Calculated properties

Crystal; Space group; Functional; Threshold energy for direct absorption of 1 per micrometer [eV]; Computed energy difference ΔE (absorption onset minus band gap) [eV]; Threshold energy for direct absorption of 10 per micrometer [eV]; Coefficient of direct absorption for 589 nm light [per μm]; Photovoltaic efficiency limit of a 0.5 μm film from direct optical transitions [%]
triclinic CsAgPb2Cl6; No. 1; r2SCAN shifted to the HSE06 gap + spin-orbit coupling; 2.86; 0.12; 3.46; 0.00; 5.6
monoclinic KMo2O2F9; No. 13; r2SCAN+rVV10 shifted to the HSE06 gap; 5.47; 0.09; 6.27; 0.00; 0.0
monoclinic K3IrF6; No. 14; r2SCAN shifted to the HSE06 gap + spin-orbit coupling; 8.35; 3.88; 9.09; 0.00; 0.0
RbK2PuBr6; P21/c; r2SCAN+rVV10 shifted to the HSE06 gap; 5.45; 1.84; 6.14; 0.00; 0.1
monoclinic TlGeCl3; No. 11; r2SCAN+rVV10 shifted to the HSE06 gap; 4.00; 0.03; 4.32; 0.00; 0.0
RbTl(HF2)2; I422; r2SCAN shifted to the HSE06 gap; 6.74; 0.65; 6.77; 0.00; 0.0
monoclinic SrMg2Al2N4; No. 8; r2SCAN shifted to the HSE06 gap; 4.04; 0.37; 4.45; 0.00; 0.1
rhombohedral KRaYB6O12; No. 146; r2SCAN shifted to the HSE06 gap; 7.39; 0.52; 8.33; 0.00; 0.0
CuI; P-3m1; r2SCAN+rVV10 shifted to the HSE06 gap; 3.04; 0.09; 3.95; 0.00; 4.1
rhombohedral Ba2Be2PuO6; No. 166; r2SCAN shifted to the HSE06 gap; 3.10; 0.00; 5.88; 0.00; 2.8
triclinic C9H20O4S2; No. 2; r2SCAN+rVV10 shifted to the HSE06 gap; 7.86; 0.61; 8.49; 0.00; 0.0
rhombohedral Na3Li3HgBr8; No. 166; r2SCAN+rVV10 shifted to the HSE06 gap; 3.53; 0.53; 4.42; 0.00; 1.2
hexagonal strontium nitride iodide; No. 194; r2SCAN+rVV10 shifted to the HSE06 gap; 3.00; 0.18; 3.47; 0.00; 4.3
Cs2Sb2OF10; P2/c; r2SCAN shifted to the HSE06 gap; 6.66; 0.30; 7.88; 0.00; 0.0
monoclinic RaNp(PO4)2; No. 15; r2SCAN shifted to the HSE06 gap; 3.90; 0.07; 5.51; 0.00; 0.1
VO2F; P1; r2SCAN shifted to the HSE06 gap; 3.26; 0.10; 3.70; 0.00; 2.4
K2BaPuF8; I-4m2; r2SCAN shifted to the HSE06 gap; 6.07; 2.14; 6.17; 0.00; 0.0
RbBaPuO4; I4mm; r2SCAN shifted to the HSE06 gap; 3.15; 0.40; 3.61; 0.00; 2.0
trigonal Na3Al(BO3)2; No. 164; r2SCAN shifted to the HSE06 gap; 6.19; 1.57; 7.88; 0.00; 0.0
TlCaLaCl6; P-31c; r2SCAN shifted to the HSE06 gap + spin-orbit coupling; 5.57; 0.36; 5.93; 0.00; 0.0
CsZnI3; Cmc21; r2SCAN+rVV10 shifted to the HSE06 gap; 4.14; 0.06; 4.49; 0.00; 0.0
triclinic AuSb2F12; No. 2; r2SCAN+rVV10 shifted to the HSE06 gap; 3.23; 0.02; 6.32; 0.00; 0.9
Na2Ca3PbO6; C2/m; r2SCAN shifted to the HSE06 gap; 3.24; 0.11; 3.62; 0.00; 2.5
trigonal BaCaNiF6; No. 163; r2SCAN+U shifted to the HSE06 gap; 8.10; 1.50; 8.29; 0.00; 0.0
C7H5FO2; P21/c; r2SCAN+rVV10 shifted to the HSE06 gap; 4.48; 0.14; 4.59; 0.00; 0.0
monoclinic MoTe2O7; No. 14; r2SCAN shifted to the HSE06 gap; 4.12; 0.08; 4.23; 0.00; 0.0
trigonal K3SrCd2Cl9; No. 164; r2SCAN+rVV10 shifted to the HSE06 gap; 5.18; 0.55; 5.73; 0.00; 0.0
triclinic C13H14Cl2N2O2RuS; No. 2; r2SCAN+rVV10 shifted to the HSE06 gap; 3.49; 0.18; 3.96; 0.00; 0.8
tetragonal Pb2ZnF6; No. 138; r2SCAN shifted to the HSE06 gap; 6.76; 0.88; 7.00; 0.00; 0.0
rhombohedral Ba7Zr(BO3)6; No. 148; r2SCAN shifted to the HSE06 gap; 5.85; 0.11; 6.01; 0.00; 0.0
orthorhombic CsUTaO6; No. 74; r2SCAN shifted to the HSE06 gap; 4.17; 0.59; 4.42; 0.00; 0.0
trigonal KInPaCl6; No. 163; r2SCAN+rVV10 shifted to the HSE06 gap; 4.69; 1.32; 5.25; 0.00; 0.2